Simulation summary

Calculations on tetragonal TiNbCo6 (P4/mmm, tetragonal) with WC yield a calculated Eg of 0.0 eV.

With DFT (PBE), we obtain for cubic Au3Zn (Pm-3m, cubic) a calculated Eg of 0.0 eV.

With r2SCAN meta-GGA, we obtain for trigonal Ga3N2As (P3m1, trigonal) (remark: doubtful: it includes the strain energy of another functional's geometry) a formation enthalpy of -0.3 eV atom⁻¹.

With MACE-MPA-0 (machine-learned potential), we obtain for RuTaO4 (Cmmm) a V/N of 12 Å³/atom.

Calculations on half-Heusler ScAuSn (uniaxially strained by +3% along [001]) with CHGNet 0.3.0+D3(BJ) (machine-learned potential) (remark: without LO-TO splitting) yield a highest Γ-point phonon frequency of 136 1/cm.

With DFT (PBE), we obtain for orthorhombic PtNi3Ge4 (Cmmm, orthorhombic) an electronic density of states near the Fermi level (within about 0.2 eV) of 0.490 states/eV per atom.

With DFT (PBEsol), we obtain for CoPd (Cmmm) (-2% uniaxial strain along [001]) a V/N of 13 Å³/atom.

With PET-MAD-S 1.6 (machine-learned potential), we obtain for hexagonal Pd2Pb (P63/mmc, hexagonal) a V/N of 19 Å³/atom.

Calculations on Cd4SSe3 (P2/m) (at 6 GPa) with rev-vdW-DF2 (remark: doubtful) yield an electronic density of states near the Fermi level (within about 0.2 eV) of 0.154 states/eV per atom.

Calculations on B2 CoGa (Pm-3m, cubic) ((001) plane strained biaxially by -3%) with r2SCAN meta-GGA yield an electronic density of states near the Fermi level (within about 0.2 eV) of 0.504 states/eV per atom, a mean carrier speed at the Fermi energy of 3.393 10⁵ m/s, a strain-induced change in total energy of 10.82 meV per atom and a ⟨σ∥⟩ (tension positive) of -4.486 GPa.

Calculations on tetragonal RbKMnF4 (I4mm, tetragonal) ((100) plane strained biaxially by +3%) with SevenNet-0+D3(BJ) (machine-learned potential) yield a V/N of 18 Å³/atom.

Calculations on rhombohedral Cd2SnGeO6 (R3, rhombohedral) (external pressure of 16 GPa) with DFT-LDA yield a V/N of 10 Å³/atom.

With DFT (PBE), we obtain for MnP-type platinum silicide (uniaxially strained by +3% along [100]) a distance from Si to its farthest first-shell neighbor of 2.907 Å and an average transverse strain of -0.903 %.

Calculations on rhombohedral AlBP2 (R3m, rhombohedral) with r2SCAN meta-GGA yield an elastic stiffness c33 of 293.2 GPa, an elastic stiffness c44 of 69.10 GPa, a VRH Poisson's ratio of 0.212, a theoretical Vickers hardness (Hv, empirical model) of 11.85 GPa, a polycrystalline longitudinal sound velocity of 9.112 km s⁻¹ and a transverse sound velocity vt of the polycrystalline aggregate of 5.507 km s⁻¹.

With DFT (PBE), we obtain for LaBiGa2O6 (R32) a direction-averaged hole mass mh (harmonic mean) of 1.533 m₀.

With DFT (PBEsol), we obtain for LaLuAl2O6 (Imm2) (-1.5% biaxial strain in the (100) plane) a V/N of 10 Å³/atom.